Simulation summary

formula, symmetry, case, method, remark, result
TiN, Fm-3m, "ordered alloy with silicon at a site fraction x = 1/8 on the nitrogen sublattice, neutral Ti8N7Si cell of symmetry Fm-3m, in tension along [100], other stresses relaxed", DFT-r2SCAN, -, distance between the Ti-N neighbours that the load stretches most (at 0% tensile strain) 2.036 Å; distance between the Ti-N neighbours that the load stretches most (at 1% tensile strain) 2.058 Å; distance between the Ti-N neighbours that the load stretches most (at 2.5% tensile strain) 2.091 Å; distance between the Ti-N neighbours that the load stretches most (at 5% tensile strain) 2.147 Å; distance between the Ti-N neighbours that the load stretches most (at 7.5% tensile strain) 2.201 Å; distance between the Ti-N neighbours that the load stretches most (at 10% tensile strain) 2.260 Å
a-In–Ga–Zn–O with cation ratio In:Ga:Zn = 1:2:1, -, "In atom (neighbours O at 2.06, 2.09, 2.20 and 2.28 Å; H at 1.78 Å; nearest metal Ga at 3.04 Å; 1.78 Å from the defect) at an O vacancy with one H 3.9 Å away (charge -1; as H on metal; the missing O was bonded to 1 In and 2 Ga; the metals nearest to the vacant site are In at 1.4 Å, Ga at 1.7 Å, Zn at 2.2 Å, Ga at 2.8 Å and Zn at 3.6 Å)", DFT-r2SCAN, "such values missed their lab check, which had only other elements; a learned potential made the glass; metals trap two of the electrons, and in HSE06 such forms are almost never as stable as charge +1", quadrupole coupling C_Q of ¹¹⁵In -341 MHz; field-gradient asymmetry η 0.87
an NbOI2-type monolayer of NbOI2, -, "at +4% biaxial strain, relaxed from a polar start", DFT-PBEsol, not checked against measurements, valence band maximum relative to the vacuum above -5.205 eV; conduction band minimum relative to the vacuum above -4.239 eV
a-In–Ga–Zn–O with cation ratio In:Ga:Zn = 1:1:2, -, "O atom (bonded to 1 Ga and 2 Zn; 3.31 Å from the defect) at an O vacancy (charge +2; the missing O was bonded to 2 Ga and 1 Zn; nearest metals Zn at 2.6 Å, Ga at 2.9 Å, Ga at 3.0 Å, Zn at 3.1 Å and Zn at 3.2 Å)", DFT-r2SCAN, such values missed their lab check; a learned potential made the glass; includes a lasting rearrangement of the glass, quadrupole coupling C_Q of ¹⁷O 4.37 MHz; field-gradient asymmetry η 0.45
substitutional manganese impurity at the Σ5 (210)[001] symmetric tilt grain boundary in face-centered cubic copper, -, "one Mn atom per 0.14 nm² of GB area, tension normal to the GB at 0 K, lateral lattice parameters fixed, 30-site bicrystal, minimum width 3.6 Å, GB spacing 12 Å", DFT-PBEsol, not checked against measurements; too small to tell from the scatter between runs, change in the ideal tensile strength from the clean boundary's -3.9 %
diamond cubic Si, -, "Zn(Si)-Te(Si) pair, charge +1, spin 1/2, about Cs symmetry, nucleus: Si with 4 Si at 2.36 to 2.37 Å, 3.8 Å from the atom with the most spin, mean of 2 alike", DFT-HSE06, probably depends on the cell's size, net spin on the atom (in its Voronoi cell) 0.029 electrons; net s spin on the atom (in its PAW sphere) 0.001 electrons; net p spin on the atom (in its PAW sphere) 0.013 electrons; net d spin on the atom (in its PAW sphere) 0.001 electrons
1 ML H(fcc)/Ru(0001), -, "intact adsorbed InMe3, surface coverage 0.99 nm⁻²", r2SCAN on r2SCAN+rVV10 geometries, -, work function with the adsorbate 5.03 eV
amorphous In-Zn-O with In:Zn = 1:2, -, "O atom (bonded to 3 In and 1 Zn; to 3 In without the defect; 2.71 Å from the defect) at an O vacancy holding two H (charge 0; as two H on metals; the missing O was bonded to 2 In and 2 Zn; nearest metals Zn at 1.9 Å, In at 2.4 Å, Zn at 2.6 Å, In at 2.8 Å and Zn at 3.0 Å)", DFT-r2SCAN, not checked against measurements; a learned potential made the glass; with the core hole its sign may differ, initial-state O 1s binding-energy shift (relative to its element's mean in the defect-free film) -0.17 eV; initial-state O 1s binding-energy shift (relative to the same atom without the defect) -0.02 eV
amorphous In-Ga-Zn oxide (In:Ga:Zn = 4:1:1), -, "O atom (bonded to 4 In; 3.12 Å from the defect) at interstitial H (charge -1; as a hydroxyl; nearest metals Zn at 2.4 Å, In at 2.5 Å, Zn at 2.7 Å, In at 2.8 Å and In at 3.0 Å)", DFT-r2SCAN, "such values missed their lab check; a learned potential made the glass; it may ionize in a larger cell; metals trap two of the electrons, and in HSE06 such forms are almost never as stable as charge +1; the sign means little, as η is near 1", quadrupole coupling C_Q of ¹⁷O 1.86 MHz; field-gradient asymmetry η 0.92
wurtzite GaN, P6_3mc, "Zn(Ga)-B(Ga) pair, charge 0, spin 1/2, about C1 symmetry, nucleus: Ga with 4 N at 1.92 to 1.94 Å, 1.93 Å from the atom with the most spin", DFT-HSE06, the isotropic part lacks core polarization, principal ⁶⁹Ga hyperfine value (smallest in size) -104 MHz; principal ⁶⁹Ga hyperfine value (middle in size) -104 MHz; principal ⁶⁹Ga hyperfine value (largest in size) -107 MHz
amorphous In-Ga-O with In:Ga = 2:1, -, "Ga atom (bonded to 4 O; 3.75 Å from the defect) at an O vacancy holding one H (charge +1; as H on metal; the missing O was bonded to 1 In and 2 Ga; nearest metals In at 1.6 Å, Ga at 1.9 Å, Ga at 3.2 Å, In at 3.2 Å and Ga at 3.3 Å)", LAK on r2SCAN geometries, "such values missed their lab check; a learned potential made the glass; includes a lasting rearrangement of the glass; the sign means little, as η is near 1", quadrupole coupling C_Q of ⁷¹Ga 21.4 MHz
β-Si3N4, P6_3/m, "v(N)-P(Si) pair, 3-fold Si-coordinated N site, mean distance 1.74 Å, total magnetic moment 1 μB for q = +1 and 0 μB for q = 0", HISS, one charge is never the lowest (negative U); such values missed their lab check, emission width at 0 K (electron capture at charge +1) 0.62 eV; emission width at 0 K (hole capture at charge 0) 0.56 eV